Calculated properties

otherwise H-covered Si(001)-2×1 at ε∥ = −1.5%, reaction Cl* + H* → HCl(g) (recombinative desorption) with one atom from each of two neighbouring top atoms that aren't dimerised (SiH-Cl and SiH-H), slab model with a 2.29 nm² lateral cell
functional: RPBE//r2SCAN+rVV10
remark: r2SCAN+rVV10 missed its lab check on barriers; a lower path may exist
reaction barrier: 1.95 eV
E$_a$,rev (from adsorbed products): 1.52 eV